Calculated properties

Sr4CaO5 (I4/m, No. 87) / r²SCAN / density: 4.74 g/cm³ / energy above competing phases: 20 meV/atom / cohesive energy: 5.34 eV/atom
CuAu6Zn2 (P42/mnm, No. 136) / r²SCAN / density: 15.85 g/cm³ / energy above competing phases: 2 meV/atom / cohesive energy: 3.18 eV/atom / states at Fermi level: 0.27 per eV per atom
PbBiO2Br (I4mm, No. 107) / r²SCAN+rVV10 / density: 8.65 g/cm³ / energy above competing phases: 12 meV/atom / cohesive energy: 3.91 eV/atom
GeSb4S4 (P-3m1, No. 164) / r²SCAN+D4 / density: 4.97 g/cm³ / energy above competing phases: 104 meV/atom / states at Fermi level: 0.03 per eV per atom
PrBO3 (Pnma, No. 62) / r²SCAN / density: 5.51 g/cm³ / energy above competing phases: -93 meV/atom
TlCaAsO4·6H2O (Pmn21, No. 31) / r²SCAN+rVV10 / density: 3.12 g/cm³ / energy above competing phases: 3 meV/atom / cohesive energy: 3.90 eV/atom
Ti3PtC2 (P63/mmc, No. 194) / r²SCAN / density: 8.27 g/cm³ / energy above competing phases: 36 meV/atom / cohesive energy: 6.79 eV/atom / states at Fermi level: 0.58 per eV per atom
UTi3Tc4 (Pmmm, No. 47) / r²SCAN / density: 10.22 g/cm³ / energy above competing phases: 50 meV/atom / cohesive energy: 6.04 eV/atom / states at Fermi level: 0.82 per eV per atom
Sb3O3Se (R-3, No. 148) / r²SCAN / density: 5.86 g/cm³ / energy above competing phases: 184 meV/atom / cohesive energy: 3.56 eV/atom / states at Fermi level: 0.21 per eV per atom
paramelaconite (Cu4O3) / r²SCAN / density: 6.06 g/cm³ / energy above competing phases: 13 meV/atom / cohesive energy: 4.09 eV/atom [expt.: density 6.04 g/cm³ (paramelaconite, tetragonal)]
Nb2Te2Se (C2/m, No. 12) / r²SCAN / density: 7.30 g/cm³ / energy above competing phases: 30 meV/atom / cohesive energy: 4.68 eV/atom / states at Fermi level: 0.32 per eV per atom
W3MoS8 (P-6m2, No. 187) / rev-vdW-DF2 / density: 6.95 g/cm³ / energy above competing phases: 0 meV/atom
BaCr2O7 (C2/c, No. 15) / r²SCAN+U / density: 3.66 g/cm³ / energy above competing phases: 10 meV/atom
Sr3Ni2O5 (Immm, No. 71) / r²SCAN / density: 5.65 g/cm³ / cohesive energy: 5.13 eV/atom
Mn2ZnN (Cmcm, No. 63) / r²SCAN / density: 6.67 g/cm³ / energy above competing phases: 16 meV/atom / cohesive energy: 3.57 eV/atom / states at Fermi level: 0.22 per eV per atom
Ti4GeN2 (Cmcm, No. 63) / GGA-PBEsol / density: 5.75 g/cm³ / energy above competing phases: 47 meV/atom / states at Fermi level: 0.46 per eV per atom
HfCu (Cmcm, No. 63) / rev-vdW-DF2 / density: 11.99 g/cm³ / energy above competing phases: 53 meV/atom / states at Fermi level: 0.89 per eV per atom
RhTiSbO6 (P312, No. 149) / r²SCAN / density: 6.43 g/cm³ / energy above competing phases: 29 meV/atom / cohesive energy: 5.23 eV/atom
HfBeSi (P63/mmc) / r²SCAN+rVV10 / density: 8.57 g/cm³ / energy above competing phases: -88 meV/atom / cohesive energy: 5.83 eV/atom / states at Fermi level: 0.12 per eV per atom
NOBr (P21/c) / rev-vdW-DF2 / density: 2.98 g/cm³ / energy above competing phases: 169 meV/atom
Y2Rh3Sn5 (Cmc21, No. 36) / r²SCAN / density: 8.53 g/cm³ / energy above competing phases: -18 meV/atom / cohesive energy: 4.84 eV/atom / states at Fermi level: 0.40 per eV per atom
Ti2VPd (P4/mmm) / r²SCAN / density: 6.84 g/cm³ / energy above competing phases: 0 meV/atom / cohesive energy: 4.88 eV/atom / states at Fermi level: 0.84 per eV per atom
La2Pt8As (Amm2, No. 38) / r²SCAN / density: 15.17 g/cm³ / energy above competing phases: -31 meV/atom / cohesive energy: 6.05 eV/atom / states at Fermi level: 0.41 per eV per atom
Li2NiO2F (C2/m, No. 12) / r²SCAN+U / density: 4.14 g/cm³ / energy above competing phases: 7 meV/atom
MnPd6Zn5 (Cmmm, No. 65) / r²SCAN / density: 10.02 g/cm³ / energy above competing phases: 7 meV/atom / cohesive energy: 3.51 eV/atom / states at Fermi level: 0.20 per eV per atom
FeCoAs (P-62m, No. 189) / r²SCAN / density: 8.44 g/cm³ / energy above competing phases: 200 meV/atom / cohesive energy: 4.11 eV/atom / states at Fermi level: 0.28 per eV per atom
CaBi2 (Cmcm) / GGA-PBEsol / density: 8.50 g/cm³ / energy above competing phases: -26 meV/atom / states at Fermi level: 0.32 per eV per atom
ε-Cu15Si4 / r²SCAN / density: 7.97 g/cm³ / energy above competing phases: 2 meV/atom / cohesive energy: 4.14 eV/atom / states at Fermi level: 0.20 per eV per atom [expt.: density 7.78 g/cm³ (cubic)]
V2Ru3Si (Cmmm, No. 65) / r²SCAN / density: 9.20 g/cm³ / energy above competing phases: 23 meV/atom / cohesive energy: 6.00 eV/atom / states at Fermi level: 0.53 per eV per atom
Tm3Rh4Cd (R-3m, No. 166) / r²SCAN / density: 11.86 g/cm³ / energy above competing phases: 3 meV/atom / states at Fermi level: 0.23 per eV per atom
α-ScO(OH) / r²SCAN / density: 3.27 g/cm³ / energy above competing phases: -7 meV/atom / cohesive energy: 5.83 eV/atom [expt.: ScO(OH) (orthorhombic, Cmcm): density 3020 kg/m³, or 3.02 g/cm³]
CaTa2N3 (P63/mcm) / r²SCAN / density: 10.92 g/cm³ / energy above competing phases: 47 meV/atom / cohesive energy: 6.77 eV/atom / states at Fermi level: 0.03 per eV per atom